First-principles data

## an O vacancy near the interface of Si4O5N2 on Si(001), 3.4 Å into the amorphous Si4O5N2 from interface 2, at a site bonded to 2 Si
HSE06 hybrid DFT results
remark: one site in one model; one charge is only metastable; this method missed its lab check; includes rebonding
mass-weighted displacement ΔQ between the charge states (+2/0): 14.0 amu^½ Å

## dissociation step *Rh(CH2CHCH2)(CO)2 → *Rh(CH2CHCH2)(CO) + *CO on the (211) facet of Rh
rev-vdW-DF2 results
remark: this method puts whole depositions too far uphill
reaction energy (each species adsorbed separately): -0.39 eV

## clean Ru(0001), C atom (in C12H13Ru; bonded to H, 2 C and Ru; C-C 1.42 to 1.46 Å, C-Ru 2.39 Å; one of 6 alike) of reacted (benzene)(1,3-cyclohexadiene)ruthenium (split into C12H13Ru (on Ru) and H (on Ru)), at a coverage of 0.99/nm²
RPBE ΔSCF on r²SCAN+rVV10 geometries results
remark: its lab check passed, but had no case like this; other products may be lower
core-level C 1s binding energy (from the Fermi level, calibrated to one measured line): 284.22 eV

## SiC (space group P63mc), F on C's site at the C core of the basal 90° Shockley partial, 4H polytype, Burgers vector 1/3⟨1-100⟩, line along ⟨11-20⟩, glide plane (0001), core structure: glide set, with the double-period reconstruction, one defect per 12.3 Å of line
HSE06 on r²SCAN geometries results
remark: the same calculation in r2SCAN missed its lab check in Si
binding energy to the dislocation (positive if they attract, charge +1): 3.62 eV
binding energy to the dislocation (positive if they attract, charge -1): 4.27 eV

## Mg and Zr co-doped wurtzite GaN (12.5% and 12.5% of cation sites, respectively), fully relaxed, single Ga36Mg6Zr6N48 SQS
r2SCAN meta-GGA results
remark: the same calculation in r2SCAN+rVV10 missed its lab check
optical permittivity perpendicular to c: 5.65
optical permittivity along c: 5.86

## gaseous TiF2(NH3), name: amminedifluorotitanium
ωB97M-V without VV10//ωB97X-D3(BJ) results
dipole moment: 5.62 D

## amorphous Al2O3 with 7.2 OH/nm², reaction O-H* + WF6 → O-WF5* + HF at a full inhibitor layer of aniline (bound by aniline + OH* → C6H6N* + H2O; 4.5 per nm²), surface cell area 1.11 nm²
r²SCAN+rVV10 results
remark: an unconfirmed saddle; one patch of a glass that a learned potential made; the slab has a lower form
reacting H-F distance at the transition state: 1.09 Å
reacting W-O distance at the transition state: 2.24 Å
reacting O-H distance at the transition state: 1.35 Å
reacting W-F distance at the transition state: 2.28 Å

## Au_6 on TiN(111) with the next N plane completely substituted by NH groups, unreacted on the surface
RPBE results
remark: the same calculation in r2SCAN+rVV10 missed its lab check; a larger cell may hold a lower, longer shape; an idealized termination
energy of the heaped or upright form less the flat-lying form: 0.24 eV

## the aqueous half-reaction [VOF(H2O)4]⁺ + H⁺ + e⁻ ⇌ [VF(OH)(H2O)4]⁺
ωB97M-V/C-PCM//B3LYP-D4 with no outer waters results
remark: the same calculation in ωB97M-V/SMD missed its lab check
standard reduction potential vs SHE: 0.65 V

## N(CH3)3 adsorbed on the (100) facet of RuAl with Al as the terminating layer
RPBE//rev-vdW-DF2 results
remark: the same calculation in rev-vdW-DF2 missed its lab check
adsorption energy (negative if bound): -0.17 eV
formation energy (against CH4(g), NH3(g) and H2(g)): 2.99 eV

## gas-phase dissociation ZnMe(nBu)⁺ → Zn(nBu) + CH3⁺
ωB97M-V//ωB97X-D3(BJ) results
remark: not checked against measurements
dissociation energy at 0 K: 4.57 eV

## α-cristobalite SiO2(101) with 4.9 single silanols per nm², C atom (in C8H21HfO4; bonded to 2 H, O and C; C-O 1.45 Å, C-C 1.51 Å) of reacted Hf(OEt)4 (turned into C8H21HfO4 (with H from the slab, on O)), coverage 0.61 per nm²
r²SCAN+rVV10 results
remark: other products may be lower
bond length C-H: 1.09 Å
height above the adsorbate-free surface's top heavy atom: 1.9 Å